{"formula": "InGaZnO4", "sg": "P2/m, no. 10", "case": "diffusion of interstitial Fe, with its cations ordered, path: the lowest for long-range travel along one line, charge +3", "xc": "DFT (PBEsol)", "remark": "the supercell may bias an open shell's anisotropy; not checked against measurements", "lowest eigenvalue of the saddle-point elastic dipole tensor relative to the orientation-averaged ground state (positive for lattice expansion) [eV]": -3.4, "intermediate principal value of the saddle-point elastic dipole tensor relative to the orientation-averaged ground state (positive = expansive) [eV]": 0.0, "maximum eigenvalue of the elastic dipole difference P_saddle − ⟨Pgs⟩, with ⟨ ⟩ the average over orientations (positive = expansive) [eV]": 5.1}
{"formula": "Ar/h-BN (one atom on a pristine free-standing monolayer)", "case": "physically adsorbed", "xc": "HSE06-D3(BJ) on r2SCAN+rVV10 geometries", "calculated E_gap(Γ) for a sheet supercell of 72 atoms [eV]": 5.63}
{"formula": "MoF6 on an unpassivated rutile TiO2(110) surface", "case": "coverage 0.87 per nm², reacted: split into MoOF4 (with O from the surface, on O and Ti) and 2 × F (on Ti), 2 Mo-F bonds opened", "xc": "r2SCAN+rVV10", "remark": "not checked against measurements; depends on the slab's thickness; other products may be lower", "reaction energy for chemisorption from the gas, with reaction at the surface (negative = exothermic) [eV]": -2.45}
{"formula": "the reaction Al(N(CH3)2)2(MeCp)* → Al(N(CH3)2)(MeCp)* + N(CH3)2* on Al/Sc-terminated Al3Sc(111)", "xc": "harmonic transition-state theory on optB88-vdW//rev-vdW-DF2", "remark": "the same calculation in rev-vdW-DF2 missed its lab check on barriers", "log10 of the forward rate constant in s⁻¹ at 200 °C": 7.2, "log10 of the forward rate constant in s⁻¹ at 300 °C": 8.3, "log10 of the forward rate constant in s⁻¹ at 400 °C": 9.1, "log₁₀(k_−1/s⁻¹), reverse step, per site with θ = 1 for each reacting adsorbate, T = 300 °C": 6.1, "base-10 logarithm of the reactive sticking coefficient at 300 °C": 0.0}
{"formula": "Cu", "sg": "Fm-3m", "case": "free-standing 0.76 nm thick (110) film, 6 atomic layers, with 5.5 H atoms/nm² adsorbed in an ordered layer on the top face, 300 K, current along [001]", "xc": "RPBE on rescaled r2SCAN geometries", "remark": "not checked against measurements", "ballistic conductance per unit width at E − EF = -0.2 eV [G₀/nm]": 6.90, "ballistic conductance per unit width at E − EF = -0.1 eV [G₀/nm]": 7.14, "ballistic conductance per unit width at E − EF = +0.1 eV [G₀/nm]": 7.27, "ballistic conductance per unit width at E − EF = +0.2 eV [G₀/nm]": 7.49}
{"formula": "Cr3Si-type Mo3Al", "xc": "optB88-vdW//rev-vdW-DF2", "remark": "not checked against measurements", "Gibbs free energy of formation at 200 °C (harmonic approximation) [eV/atom]": -0.215, "Gibbs free energy of formation at 300 °C (harmonic approximation) [eV/atom]": -0.212, "Gibbs free energy of formation at 400 °C (harmonic approximation) [eV/atom]": -0.208}
{"formula": "B2 LuAu", "sg": "Pm-3m, no. 221", "case": "DFT-r2SCAN optimised crystal structure", "xc": "DFT (PBEsol)", "G/A (ballistic) across (001) [×10¹⁵ S/m²]": 0.591, "G/A (ballistic) across (110) [×10¹⁵ S/m²]": 0.661, "G/A (ballistic) across (111) [×10¹⁵ S/m²]": 0.692}
{"formula": "amorphous phase of In-Ga-Zn-O with 2:1:1 cation stoichiometry", "case": "In atom (bonded to 6 O; 3.86 Å from the defect) at an O vacancy (charge 0; the missing O was bonded to 1 In, 1 Ga and 2 Zn; nearest metals In at 1.5 Å, Ga at 1.8 Å, Zn at 1.8 Å, Zn at 2.8 Å and Ga at 3.7 Å)", "xc": "HSE06 on r2SCAN geometries", "remark": "such values missed their lab check, which had only other elements; a learned potential made the glass", "C_Q (e²qQ/h) of ¹¹⁵In [MHz]": 157}
{"formula": "GaAs", "sg": "F-43m, no. 216", "case": "substitutional S on the As site at the Ga-core 90° Shockley partial, Burgers vector 1/6⟨112⟩, line along ⟨110⟩, glide plane (111), core structure: glide set, with the double-period reconstruction, one defect per 16.0 Å of line", "xc": "r2SCAN meta-GGA", "remark": "this method missed its lab check in Si; includes the potential of a charged line, which depends on the cell", "binding energy to the dislocation (positive = attractive) at a Fermi level 0.21 eV above the VBM [eV]": 0.60, "binding energy to the dislocation (positive = attractive) at a Fermi level 0.82 eV above the VBM [eV]": 0.60}
{"formula": "wurtzite ZnO", "case": "vacancy-Mg pair (Vac_Zn–Mg_Zn), charge 0, spin 1, about C1 symmetry, nucleus: O with 3 Zn at 2.01 Å, with the most spin", "xc": "r2SCAN on HSE06 geometries", "remark": "in a test radical the isotropic part was over 25% off the all-electron value", "Fermi contact hyperfine coupling a_iso of ¹⁷O [MHz]": -34.4, "electron–nuclear dipolar coupling constant T for ¹⁷O (A∥ = A_iso + 2T) [MHz]": -40.8}
{"formula": "Si vacancy with added 2 H near the interface of SiO2 on 4H-SiC(11-20)", "case": "distance 2.3 Å from interface 1 into 4H-SiC", "xc": "HSE06 hybrid DFT", "remark": "one site in one model; the defect moves or rebonds away from this site; a broken-symmetry spin state; not checked against measurements", "passivation energy gain relative to 2 free H atoms (positive = bound), for charge 0 both with and without the added atoms [eV]": 6.98, "binding energy (positive if bound) relative to 2 free H atoms (Fermi level at the VBM of 4H-SiC) [eV]": 4.01}
{"formula": "tetragonal (P42/nmc) Hf0.5Zr0.5O2 with Ti on 6.25% of the cation sites", "case": "clamped to the polar phase's (001) plane at -2% biaxial strain, in its own lowest orientation, one quasi-random Hf15Zr15Ti2O64 cell", "xc": "r2SCAN+rVV10", "V/N_cation [Å3]": 32.24, "(σxx + σyy)/2 with z along the plane normal, tensile positive [GPa]": -9.1}
{"formula": "non-crystalline Al2O3 with 7.2 surface OH groups per square nanometer", "case": "reaction [C2H5O]* + Mo(NtBu)2(NMe2)2 → NMe2* + [C2H5O]Mo(NtBu)2(NMe2) (Mo(NtBu)2(NMe2)2 = bis(tert-butylimido)bis(dimethylamido)molybdenum) at a full inhibitor layer of ethanol (bound by EtOH + OH* → C2H5O* + H2O; 5.4 per nm²), 1.11 nm² surface unit cell", "xc": "optB88-vdW//r2SCAN+rVV10", "remark": "not checked against measurements; one patch of a glass that a learned potential made; the slab has a lower form", "reaction energy from the separated reactants to the separated products [eV]": 1.44}
{"formula": "TaNiTe2", "sg": "Pmna", "case": "r2SCAN structure, axes c < b < a", "xc": "LAK", "remark": "without dispersion, so weakly bound layers or chains may lie too far apart", "⟨vF⟩ [×10⁵ m/s]": 3.23}
{"formula": "yttrium-doped wurtzite Al0.75Sc0.25N (8.33% of cation sites)", "case": "(0001) film, -2% biaxial strain, one Al32Sc12Y4N48 SQS", "xc": "DFT-LDA", "remark": "the same calculation in r2SCAN+rVV10 missed its lab check", "thickness coupling coefficient kt² [%]": 13.4}
{"formula": "m-HfO2", "case": "P at the Hf position, charge 0, spin 1/2, about C1 symmetry, nucleus: O with 3 Hf at 2.08 to 2.14 Å, 2.8 Å from the atom with the most spin", "xc": "PBEsol on HSE06 geometries", "remark": "this charge is never the stable one", "Fermi contact hyperfine coupling a_iso of ¹⁷O [MHz]": -22.7, "electron–nuclear dipolar coupling constant T for ¹⁷O (A∥ = A_iso + 2T) [MHz]": -7.65, "¹⁷O nuclear quadrupole coupling e²Qq/h [MHz]": 0.55, "atomic spin population (Voronoi partitioning) [electrons]": 0.056}